First-principles data

| crystal | theory | remark | result |
|---|---|---|---|
| Al/Ge co-doped 4H-SiC (N_Al = 10^17.6 cm⁻³, N_Ge = 10^19.8 cm⁻³, T_growth = 1400 °C, anion share = 1) | HSE06 defect energies in mass action | - | log₁₀ of the valence-band hole concentration in cm⁻³ 16.78; supersaturation expressed as a chemical potential difference -0.106 eV |
| niobium-doped MoS2 with a dopant concentration of 10^19.9 cm⁻³, annealed at 425 °C after growth at 900 °C, an anion share of 0.4 and a hydrogen partial pressure of 10^−3.5 bar | HSE06 defect energies in mass action | hydrogen from H2 or its compound with the anion, whichever gives it the lower chemical potential | log₁₀ of the valence-band hole concentration in cm⁻³ 18.88; log₁₀(solubility/cm⁻³) 20.35; supersaturation expressed as a chemical potential difference -0.289 eV |